First-principles data

V0.25Ti0.75N (Fm-3m), configurationally random alloy by r²SCAN -> mixing energy -9.9 meV/atom, interaction parameter -0.105 eV per shared site, density 5.55 g/cm³, volume above Vegard's law 0.4 %
calcium scandium oxide (Fd-3m), fluorine-on-oxygen substitution by r2SCAN with HSE06 band edges (remark: further charges may be stable) -> unpaired electrons (charge +1) 0.00, unpaired electrons (charge 0) 1